Computed values

MoSi₂O₆ (C2/c) was studied in r2SCAN+U, where its hole mass (at 20° from a) equals 3.3 m_e, its hole mass (along b) equals 5.4 m_e and its hole mass (at 20° from the normal to the ab plane) equals 6.8 m_e.
Within r2SCAN+rVV10, BaLa2S4 (Pnma) is found to have a hole mass (along a) of 1.8 m_e, a hole mass (along b) of 2.2 m_e and a hole mass (along c) of 4.9 m_e.